{"formula": "Cs2GaH3P4O14", "sg": "P21/c", "case": "(001) surface, ending in O over H, from the bulk band edges", "xc": "r2SCAN", "VBM depth below vacuum [eV]": 6.07}
{"formula": "PbSb2Te4(10-14) slab", "sg": "R-3m", "case": "terminated by Te over Sb, from the bulk band edges", "xc": "HSE06", "VBM depth below vacuum [eV]": 4.77}
{"formula": "Cs3NpO4(OH)2·3H2O(111) slab", "sg": "C2/c", "case": "terminated by H (out of OH) over O (out of OH), H (out of OH), CsH, H, O (out of OH) and OH, from the bulk band edges", "xc": "HSE06", "VBM depth below vacuum [eV]": 5.83}
{"formula": "cubic GeV4S8(210) slab", "case": "terminated by S (out of VS) over S (out of 3 S), V, 2 S (out of 3 S), V (out of VS) and Ge, from the bulk band edges", "xc": "r2SCAN", "VBM depth below vacuum [eV]": 5.38}
{"formula": "Ag2Ga2Se3S", "sg": "C2", "case": "(110) surface, ending in Ag over Se, from the bulk band edges", "xc": "HSE06", "VBM depth below vacuum [eV]": 5.94}
{"formula": "γ-Li3PS4(100) slab", "case": "terminated by Li over S, from the bulk band edges", "xc": "HSE06", "VBM depth below vacuum [eV]": 5.99}
{"formula": "Ca2SrO3(10-12) slab", "sg": "P-3m1", "case": "terminated by Ca2SrO3 over Ca2SrO3, from the bulk band edges", "xc": "r2SCAN", "VBM depth below vacuum [eV]": 4.16}
{"formula": "cinnabar-type HgSe(11-20) slab", "sg": "P3221", "case": "terminated by Se over 2 Hg, from the bulk band edges", "xc": "r2SCAN+rVV10", "VBM depth below vacuum [eV]": 5.85, "lab value": "HgSe (F-43m): ionisation energy = 5.8 eV (photoelectric threshold)"}
{"formula": "Gd2SiO5(20-1) slab", "sg": "C2/c", "case": "terminated by O over O, from the bulk band edges", "xc": "r2SCAN", "VBM depth below vacuum [eV]": 6.50}
{"formula": "orthorhombic Ba2P2O7(011) slab", "case": "terminated by a half layer of Ba over O, from the bulk band edges", "xc": "r2SCAN", "VBM depth below vacuum [eV]": 5.19}
{"formula": "PdS2O8(010) slab", "sg": "C2/m", "case": "terminated by 2 O over PdS2O4, from the bulk band edges", "xc": "r2SCAN+rVV10", "VBM depth below vacuum [eV]": 8.47}
{"formula": "C12H8Hg2I4N6(100) slab", "sg": "P-1", "case": "terminated by I over H, CH, CH, C, N and Hg, from the bulk band edges", "xc": "HSE06", "VBM depth below vacuum [eV]": 6.74}
{"formula": "SrSnF4", "sg": "P4/nmm", "case": "(102) surface, ending in F over F and F, from the bulk band edges", "xc": "HSE06", "VBM depth below vacuum [eV]": 6.86}
{"formula": "Y2MgMnO6", "sg": "C2/m", "case": "(31-1) surface, ending in 2 O over O, from the bulk band edges", "xc": "r2SCAN+U", "VBM depth below vacuum [eV]": 6.81}
{"formula": "K2Te", "sg": "Fm-3m", "case": "(111) surface, ending in K over Te, from the bulk band edges", "xc": "r2SCAN+rVV10", "VBM depth below vacuum [eV]": 3.77}
{"formula": "FeAg3F8(100) slab", "sg": "P1", "case": "terminated by F over 3 F, from the bulk band edges", "xc": "HSE06", "VBM depth below vacuum [eV]": 9.68}
{"formula": "Ru3Sr2O8(100) slab", "sg": "C2/m", "case": "terminated by Sr over 4 O, from the bulk band edges", "xc": "HSE06", "remark": "The ionisation energy lies outside the usual range, so it may be wrong", "VBM depth below vacuum [eV]": 2.79}
{"formula": "C12H8Ag2FeN8", "sg": "C2/c", "case": "(010) surface, ending in half a plane of H over 2 C, 2 N, half a plane of H and 2 C, from the bulk band edges", "xc": "r2SCAN+rVV10", "VBM depth below vacuum [eV]": 4.95}
{"formula": "Ruddlesden-Popper Zn2K3F7(101) slab", "case": "terminated by a half layer of F over ZnF, F and K, from the bulk band edges", "xc": "HSE06", "VBM depth below vacuum [eV]": 7.89}
{"formula": "BeCu2SiS4(102) slab", "sg": "I-42m", "case": "terminated by BeCu2SiS4 over BeCu2SiS4, from the bulk band edges", "xc": "r2SCAN", "VBM depth below vacuum [eV]": 5.47}
{"formula": "Ti2Ba3O7(110) slab", "sg": "Fmm2", "case": "terminated by a half layer of O over BaO, a half layer of O and Ti, from the bulk band edges", "xc": "HSE06", "VBM depth below vacuum [eV]": 6.18}
{"formula": "PdAg2F4(301) slab", "sg": "I4/mmm", "case": "terminated by AgF2 over Pd, from the bulk band edges", "xc": "r2SCAN", "VBM depth below vacuum [eV]": 6.28}
{"formula": "CrBO3(01-12) slab", "sg": "R-3c", "case": "terminated by a half layer of BO over O, from the bulk band edges", "xc": "r2SCAN+U", "VBM depth below vacuum [eV]": 7.81}
{"formula": "AlZnLa3S7(0001) slab", "sg": "P63", "case": "terminated by Al over 3 S (out of 4 S) and Zn, from the bulk band edges", "xc": "HSE06", "VBM depth below vacuum [eV]": 6.63}